Simulation summary

Within HSE06, stannite SnAg2ZnTe4 is found to have an electron effective mass m* of 0.07 m_0.
tetragonal Ga2Pb3O6 [I4/mmm, No. 139] was studied in TASK, where its electron effective mass m* equals 0.46 m_0.